Computed values

Within r2SCAN+D4, PtGeTe [P213] is found to have a magnetization M of 0.00 μ_B/atom. Within r2SCAN+D4, AlCdCl4 [R-3] is found to have a crystallographic density Dx of 2.84 g/cc. Within r2SCAN+rVV10, BiBaNaCl6 [P312] is found to have a volume of 31.1 Å^3/atom. Within r2SCAN, ZrPb [P4/mmm] is found to have an E_f of -0.20 eV/atom.